r2SCAN+rVV10 run on SiMe3(NHSiMe3) adsorbed on hydroxylated wurtzite ZnO(0001), with 5.6 bridging OH per nm², coverage 0.92 × 10¹⁴ cm⁻², molecular state (remark: the slab has an unscreened polarization field; a bond of the surface opens) finished: energy cost of deforming the surface to its adsorbed geometry = 0.18 eV, adsorbate contribution to the deformation energy = 0.03 eV, interaction term of the adsorption energy, with adsorbate and surface in their deformed geometries = -1.22 eV, nonlocal dispersion component of E_ads = -0.56 eV
r2SCAN+rVV10 run on Zr(NEtMe)4 adsorbed on hydroxylated bixbyite In2O3(111), with 3.4 bridging OH per nm², coverage 0.56 × 10¹⁴ cm⁻², molecular state (remark: at best metastable, as a reacted form is lower in r2SCAN+rVV10; a bond of the surface opens) finished: energy cost of deforming the surface to its adsorbed geometry = 1.01 eV, adsorbate contribution to the deformation energy = 1.76 eV, interaction term of the adsorption energy, with adsorbate and surface in their deformed geometries = -4.63 eV, nonlocal dispersion component of E_ads = -1.02 eV
r2SCAN+rVV10 run on AsH₃ on unpassivated hexagonal La₂O₃(0001), coverage 0.83 × 10¹⁴ cm⁻², molecular state finished: energy cost of deforming the surface to its adsorbed geometry = 0.01 eV, adsorbate contribution to the deformation energy = 0.01 eV, interaction term of the adsorption energy, with adsorbate and surface in their deformed geometries = -0.38 eV, nonlocal dispersion component of E_ads = -0.16 eV, ZPE change on adsorption = 0.04 eV, maximum harmonic frequency of the adsorbate = 2218 1/cm
r2SCAN+rVV10 run on CF₂ on clean monoclinic ZrO₂(001), coverage 0.93 × 10¹⁴ cm⁻², molecular state (remark: the surface is metastable, as it has a lower form; at best metastable, as a reacted form is lower in r2SCAN+rVV10; a bond of the surface opens) finished: energy cost of deforming the surface to its adsorbed geometry = 1.31 eV, adsorbate contribution to the deformation energy = 0.30 eV, interaction term of the adsorption energy, with adsorbate and surface in their deformed geometries = -2.66 eV, nonlocal dispersion component of E_ads = -0.18 eV, ZPE change on adsorption = 0.10 eV, maximum harmonic frequency of the adsorbate = 1135 1/cm
r2SCAN+rVV10 run on atomic N on mono-H-terminated Ge(111), 0.80/nm² coverage (remark: at best metastable, as a reacted form is lower in r2SCAN+rVV10; a bond of the surface opens) finished: energy cost of deforming the surface to its adsorbed geometry = 1.41 eV, interaction term of the adsorption energy, with adsorbate and surface in their deformed geometries = -3.97 eV, nonlocal dispersion component of E_ads = -0.09 eV, ZPE change on adsorption = 0.09 eV, maximum harmonic frequency of the adsorbate = 826 1/cm
r2SCAN+rVV10 run on SiMe3Cl adsorbed on amorphous Ta2O5 with 4.7 OH per nm², coverage 0.79 × 10¹⁴ cm⁻², molecular state (remark: one small patch, and a learned potential made the glass; the surface is metastable, as it has a lower form; at best metastable, as a reacted form is lower in r2SCAN+rVV10) finished: energy cost of deforming the surface to its adsorbed geometry = 0.13 eV, adsorbate contribution to the deformation energy = 0.03 eV, interaction term of the adsorption energy, with adsorbate and surface in their deformed geometries = -0.96 eV, nonlocal dispersion component of E_ads = -0.42 eV
r2SCAN+rVV10 run on GaMe3 adsorbed on Si(111), with one OH on each top Si atom, coverage 0.87 × 10¹⁴ cm⁻², molecular state (remark: an idealized termination) finished: energy cost of deforming the surface to its adsorbed geometry = 0.26 eV, adsorbate contribution to the deformation energy = 0.15 eV, interaction term of the adsorption energy, with adsorbate and surface in their deformed geometries = -1.18 eV, nonlocal dispersion component of E_ads = -0.32 eV
r2SCAN+rVV10 run on H₂O₂/r-SnO₂(110) (clean), coverage 0.78 × 10¹⁴ cm⁻², molecular state (remark: at best metastable, as a reacted form is lower in r2SCAN+rVV10) finished: energy cost of deforming the surface to its adsorbed geometry = 0.18 eV, adsorbate contribution to the deformation energy = 0.13 eV, interaction term of the adsorption energy, with adsorbate and surface in their deformed geometries = -1.97 eV, nonlocal dispersion component of E_ads = -0.21 eV, ZPE change on adsorption = 0.07 eV, maximum harmonic frequency of the adsorbate = 3611 1/cm
r2SCAN+rVV10 run on HNMe2 adsorbed on Pt(111), with a quarter layer of O in fcc hollows (2×2), coverage 0.94 × 10¹⁴ cm⁻², molecular state finished: energy cost of deforming the surface to its adsorbed geometry = 0.17 eV, adsorbate contribution to the deformation energy = 0.07 eV, interaction term of the adsorption energy, with adsorbate and surface in their deformed geometries = -1.82 eV, nonlocal dispersion component of E_ads = -0.44 eV
r2SCAN+rVV10 run on HNMe2 adsorbed on GaN(0001), with three Cl for every four top Ga atoms, coverage 0.95 per nm², intact (remark: the slab has an unscreened polarization field) finished: energy cost of deforming the surface to its adsorbed geometry = 0.01 eV, adsorbate contribution to the deformation energy = 0.00 eV, interaction term of the adsorption energy, with adsorbate and surface in their deformed geometries = -0.34 eV, nonlocal dispersion component of E_ads = -0.19 eV
r2SCAN+rVV10 run on Ta(NMe2)5 adsorbed on hydroxylated β-Ga2O3(010), with 5.8 terminal OH and 5.8 bridging OH per nm², coverage 0.73 × 10¹⁴ cm⁻², molecular state finished: energy cost of deforming the surface to its adsorbed geometry = 0.11 eV, adsorbate contribution to the deformation energy = 0.42 eV, interaction term of the adsorption energy, with adsorbate and surface in their deformed geometries = -1.67 eV, nonlocal dispersion component of E_ads = -0.88 eV
r2SCAN+rVV10 run on SiH(NMe2)3 adsorbed on bare Ta(110), coverage 0.81 × 10¹⁴ cm⁻², molecular state (remark: partly dissociated, with a bond stretched by over 18%; at best metastable, as a reacted form is lower in r2SCAN+rVV10) finished: energy cost of deforming the surface to its adsorbed geometry = 0.42 eV, adsorbate contribution to the deformation energy = 4.50 eV, interaction term of the adsorption energy, with adsorbate and surface in their deformed geometries = -7.07 eV, nonlocal dispersion component of E_ads = -0.96 eV
r2SCAN+rVV10 run on Si₂Cl₆ adsorbate on a fluorinated anatase TiO₂(101) slab with 5.2 nm⁻² terminal F and 5.2 nm⁻² bridging F, coverage 0.86 × 10¹⁴ cm⁻², molecular state finished: energy cost of deforming the surface to its adsorbed geometry = 0.01 eV, adsorbate contribution to the deformation energy = 0.08 eV, interaction term of the adsorption energy, with adsorbate and surface in their deformed geometries = -0.58 eV, nonlocal dispersion component of E_ads = -0.43 eV